Within r2SCAN on r2SCAN+rVV10 geometries, an unsupported 6-cation-layer Hf0.5Zr0.5O2 (101) slab cleaved from the tetragonal P42/nmc phase (indexed on a 3.6 × 3.6 × 5.2 Å cell, Hf and Zr in alternate planes, 1×2 cell, bare, doped with 2 Y for Hf and 1 O vacancy per 90 Å² cell, dopants in the second cation layer at the face with the lower vacuum level before doping) (remark: the same calculation in r2SCAN+rVV10 missed its lab check) is found to have an Y seg. energy vs. mid-slab position (favourable when negative) of -0.514 eV per Y.